Calculated properties

With phonons alone in r2SCAN, at 300 K, we obtain for Sc₆As₅Se (space group C2/m) an electronic mean free path ℓ at T = 300 K calculated with r²SCAN of 18.8 nm.
Calculations on MgCaBaP₂ (space group Cmc2₁) with HSE06 yield an average volume per atom of 26.5 A^3/atom.
With r2SCAN's bands fitted to HSE06's (with spin-orbit coupling), we obtain for AgGa3As2Se2 (space group P-4m2) an input bandgap (HSE06+SOC) of 0.87 eV.
Calculations on TlSeS₂ (space group P1) with r2SCAN+rVV10 yield an elastic shear modulus of 5 GPa and a Young's modulus of 14 GPa.